Computed values

Task: estimate the GGA-PBEsol result for Sr₃Ti₂ZrO₉ (P3̄m1) (-1.2% biaxial strain in the (0001) plane).
Answer: minimum optical phonon frequency ω_min at the Γ point (imaginary modes negative) -55.03 cm^-1, mean high-frequency relative permittivity 5.613, isotropically averaged refractive index n(λ → ∞) 2.369 and birefringence (n_e − n_o) 0.014

Task: estimate the r²SCAN result for Y₆SbO₁₂ (R3̄).
Answer: ρ 5.455 g/cm³, mean NN distance 2.128 Å, a 9.803 Å, c lattice constant 9.297 Å and average Sb-site bond length (6 nearest neighbors) 2.003 Å

Q: What does GGA-PBEsol give for ScSi₂ (scandium disilicide) (Cmcm) (remark: without LO-TO splitting)?
A: The top zone-centre optical mode is 434 cm^-1.

Q: What does PET-OMAD-S (machine-learned potential) give for L12 AgCu₃ (on the lattice of PdCu3) (remark: without LO-TO splitting)?
A: The top zone-centre optical mode is 252 cm^-1.

Task: estimate the GGA-PBEsol result for Hf₄CB₃ (Pm3̄m).
Answer: density of states N(E) averaged over approximately E_F ± 0.2 eV 0.412 states/eV per atom, shear modulus (VRH average) 116.6 GPa, modulus of elasticity (Hill average) 291.5 GPa, C11 436.9 GPa, C12 72.67 GPa and C44 85.87 GPa

Q: What does PET-OMAD-S (machine-learned potential) give for TiRhSi (P6₃/mmc)?
A: The minimum optical phonon frequency ω_min at the Γ point (imaginary modes negative) is 77.24 cm^-1.

Q: What does SevenNet-l3i5 (machine-learned potential) give for Cs2AgCl (P4/mmm)?
A: The volume is 41.5 Å3/atom.

Q: What does TASK give for Ge₃Sn₂SeTe₄ (I4mm) (remark: doubtful: the gap is so narrow that the bands may be inverted)?
A: The electron effective mass m* is 0.34 m_e.

Q: What does GGA-PBEsol give for TiVAlN (P-6m2) (remark: without LO-TO splitting)?
A: The top zone-centre optical mode is 636 cm^-1.

Q: What does HSE give for BaPt₂As (I4̄2d) (at 1.5 GPa)?
A: The density of states N(E) averaged over approximately E_F ± 0.2 eV is 0.198 states/eV per atom.

Q: What does GGA-PBEsol give for BeGePAs (Cc)?
A: The formation energy per atom is -0.22 eV atom⁻¹.

Q: What does GGA-PBEsol give for Sr₃In₄ (Immm) (remark: doubtful: it relaxed to a cell whose proportions differ from the given one's by over 8%)?
A: The Debye temperature from elastic wave velocities is 204.0 K.

Task: estimate the HSE result for Nb₈V (I4/mmm).
Answer: formation energy per atom 0.03 eV atom⁻¹

Q: What does DD-r2SCANH give for zinc blende beryllium sulphide (F4̄3m) (-2% biaxial strain in the (111) plane)?
A: The calculated minimum direct band gap is 7.042 eV.

Task: estimate the HLE17 result for Rb₂NaAlH₆ (Fm3̄m).
Answer: electron effective mass m* 0.45 m_e

Q: What does r²SCAN give for HgCu₄ (I4/m) (+2% uniaxial strain along [110])?
A: The minimum optical phonon frequency ω_min at the Γ point (imaginary modes negative) is 101.4 cm^-1.

Q: What does PBEsol+SOC give for Fe₂CoIr₆ (P3̄1m) (+4.5% biaxial strain in the (0001) plane, other dimensions held)?
A: The density of states N(E) averaged over approximately E_F ± 0.2 eV is 1.089 states/eV per atom, the maximum atom-resolved spin moment is 2.715 μB and the maximum absolute site-resolved orbital moment m_orb is 0.119 μB.

Task: estimate the HSE result for ZnInSn (P4/nmm) (remark: doubtful: it relaxed to a cell whose proportions differ from the given one's by over 8%).
Answer: density of states N(E) averaged over approximately E_F ± 0.2 eV 0.358 states/eV per atom

Task: estimate the DSH result for CdZn₄S₃Se₂ (R3m).
Answer: calculated E_gap 2.81 eV

Task: estimate the mBEEF result for Rb₂ZrClI₄Br (I4mm) (remark: doubtful).
Answer: hole effective mass (harmonic mean over directions) 1.054 m_e

Q: What does GGA-PBEsol give for Co₂ZnGe₂ (P3̄m1)?
A: The formation energy per atom is -0.20 eV atom⁻¹.

Q: What does HLE16 give for ZnZrF₆ (zinc fluorozirconate) (R3̄) (-0.8% uniaxial strain along [0001])?
A: The mean high-frequency relative permittivity is 1.926, the isotropically averaged refractive index n(λ → ∞) is 1.388 and the birefringence (n_e − n_o) is -0.002.

Task: estimate the LAK result for SnZrSi2O7 (C2).
Answer: electron effective mass m* 1.25 m_e

Task: estimate the PET-OMat-S (machine-learned potential) result for ZrAuGa (P6₃mc).
Answer: Debye temperature from elastic wave velocities 291.7 K